Calculations on CaZnSn (space group P6$_{3}$/mmc) (r2SCAN structure) with DFT (r2SCAN) yield a mean Fermi velocity v$_{F}$ of 5.80 ×10⁵ m/s.

Calculations on interstitial La in a-SiCN:H with 39 at.% H (charge +3, Fermi level at mid-gap, mean over cells' lowest sites) with r2SCAN+rVV10 on r2SCAN geometries (remark: not checked against measurements; the glass is a bond-switching model; the glass settled further in some cells) yield a solution energy relative to bulk La of 1.91 eV and an E$_{sol}$ vs. isolated La atom of -2.30 eV.

Calculations on the aqueous equilibrium [TiCl(H2O)5]²⁺ + Cl⁻ ⇌ [TiCl2(H2O)4]⁺ + H2O with LC-ωPBE-D3(BJ)/SMD//B3LYP-D4 with no outer waters (remark: the same calculation in ωB97M-V/SMD missed its lab check; the method's mean absolute error on like measurements is 8.8 log units) yield a decadic logarithm of the complexation constant at 25 °C of 7.5.

With r2SCAN+rVV10//rev-vdW-DF2, we obtain for the reaction Ru(chd)* + O* → Ru(cyclo[CH2CHCHCHCHCH])* + OH* on Ru(0001) (chd: 1,3-cyclohexadiene) (remark: the same calculation in rev-vdW-DF2 missed its lab check) an activation energy E$_{a}$ (reference: reactants adsorbed separately) of 1.42 eV.

With r2SCAN+rVV10, we obtain for a C atom (bonded to 2 H, C and Ga; one of 3 alike) of intact adsorbed GaEt3 on (101) surface of α-cristobalite SiO$_{2}$ with a single-silanol density of 4.9 nm⁻² (coverage 0.61 per nm²) an internuclear distance of the carbon-hydrogen bond of 1.10 Å, a carbon–carbon bond length of 1.53 Å, an internuclear distance of the carbon-gallium bond of 1.99 Å and a height h above the top non-H atom of the adsorbate-free slab of 2.8 Å.

Calculations on the gas-phase dissociative electron attachment e⁻ + InH3(py) → InH2(py)⁻ (as loosely held pieces) + H (py: pyridine) with PBE0-D3(BJ)//ωB97X-D3(BJ) (remark: not checked against measurements) yield a 0 K thermochemical limit for the reaction of 2.00 eV.

Calculations on Li migration by the interstitial mechanism in CaF2 (space group Fm-3m) (path: the lowest for long-range travel, charge +1) with hybrid DFT (HSE06) (remark: not checked against measurements) yield a barrier height for migration of 1.07 eV, a migration volume ΔV$_{m}$ = ∂E$_{m}$/∂P of 8.0 Å^3, a minimum ∂E$_{m}$/∂ε$_{biax}$ over orientations, (001) plane, tensile strain positive of -64 meV/%, a rate of change of the diffusion barrier with equibiaxial tensile strain in the (001) plane, highest value over orientations of -61 meV/%, a lower limit over orientations of the slope of hopping barrier versus tensile strain, uniaxial loading along [110] of -60 meV/% and a highest change in migration barrier per unit tensile strain over all orientations, uniaxial stress along [110] of 29 meV/%.

Calculations on a 6-atom Pt cluster on bare AlN(10-10) (lowest form found, unreacted with the surface) with HSE06+D3(BJ)//r2SCAN+rVV10 (remark: the same calculation in r2SCAN+rVV10 missed its lab check; a larger cell may hold a lower, longer shape) yield an island binding energy per atom with respect to well-separated adatoms (> 0 if bound) of 0.75 eV, an E$_{b}$/n relative to isolated gas-phase atoms (positive = bound) of 4.81 eV and a ΔE of fission into supported clusters of size 4 and 2 of 1.87 eV.